Calculated properties

1. Tm3AlO6 (thulium aluminum oxide) (space group R-3): r2SCAN ρ_calc 8.41 g cm⁻³, ΔE vs. competing phases 38 meV/atom
2. TaNb5C6 (space group P63/mcm): r2SCAN ρ_calc 8.87 g cm⁻³, ΔE vs. competing phases 14 meV/atom, cohesive energy of the solid 7.79 eV per atom, total DOS at the Fermi energy 0.23 per eV per atom
3. KPt3Ga4 intermetallic (space group P4/mmm): r2SCAN ρ_calc 9.80 g cm⁻³, ΔE vs. competing phases 68 meV/atom, cohesive energy of the solid 4.21 eV per atom, total DOS at the Fermi energy 0.46 per eV per atom
4. Cd3ZnNb4O14 (cadmium zinc niobium oxide) (space group C2): PBEsol ρ_calc 5.99 g cm⁻³, ΔE vs. competing phases 59 meV/atom
5. Pb3BiTe4 (lead bismuth telluride) (space group Pm-3m): r2SCAN ρ_calc 8.01 g cm⁻³, ΔE vs. competing phases 58 meV/atom, cohesive energy of the solid 2.85 eV per atom, total DOS at the Fermi energy 0.39 per eV per atom
6. TiSb2 (space group I4/mcm): r2SCAN ρ_calc 7.42 g cm⁻³, ΔE vs. competing phases -38 meV/atom, cohesive energy of the solid 3.66 eV per atom, total DOS at the Fermi energy 0.18 per eV per atom
7. LiY2AsO6 (space group P21/c): r2SCAN ρ_calc 5.51 g cm⁻³, ΔE vs. competing phases 28 meV/atom, cohesive energy of the solid 5.84 eV per atom
8. MnFeAs (manganese iron arsenide) (space group F-43m): r2SCAN ρ_calc 6.94 g cm⁻³, ΔE vs. competing phases 217 meV/atom, cohesive energy of the solid 3.67 eV per atom, total DOS at the Fermi energy 0.19 per eV per atom
9. Ta2Fe2Ru3 intermetallic (space group I4/mmm): r2SCAN ρ_calc 12.56 g cm⁻³, ΔE vs. competing phases 58 meV/atom, cohesive energy of the solid 6.55 eV per atom, total DOS at the Fermi energy 0.71 per eV per atom
10. TiTaReAu intermetallic (space group P4/nmm): PBEsol ρ_calc 15.89 g cm⁻³, ΔE vs. competing phases 5 meV/atom, total DOS at the Fermi energy 0.35 per eV per atom
11. CrMn2SbO6 (space group P21/c): r²SCAN+U ρ_calc 5.92 g cm⁻³, ΔE vs. competing phases 31 meV/atom
12. Mg3Cr2O9 (magnesium chromium oxide) (space group P21/m): r2SCAN ρ_calc 2.76 g cm⁻³, cohesive energy of the solid 5.04 eV per atom